Crystal & Symmetry & Case & Functional & Result \\
\hline
SnPtSe$_{4}$ & P2/m, monoclinic & +1% biaxial strain in the (100) plane & r2SCAN+D3(BJ) & ΔE vs. the undeformed cell 2.142 meV atom⁻¹; average of the two in-plane principal stresses (tension taken as positive) 1.450 GPa \\
Mo$_{3}$Co & Pm$\bar{3}$n, cubic & - & PET-OMat-S (machine-learned potential) & frequency of the lowest Γ-point optical mode (negative values denote imaginary frequencies) 125.1 1/cm \\